Computed values

the gas-phase silylation Rh(MeCp)(chd) + SiH4 → Rh(SiH3)(chd) + MeCpH, MeCpH: 1-methylcyclopentadiene, chd: 1,3-cyclohexadiene by ωB97X-D3(BJ) => newly formed Rh–Si bond distance in product 1 2.30 Å, Mayer bond order of the new Rh-Si bond in the first product 0.99, Rh Hirshfeld charge (first product) 0.22 e, newly formed H–C bond distance in product 2 1.11 Å, H–C Mayer bond order in the second product (new bond) 0.92